First-principles data

formula; symmetry; theory; V/N [Å³/atom]
Ti7Fe6; R-3m; EAM (force field); 14.4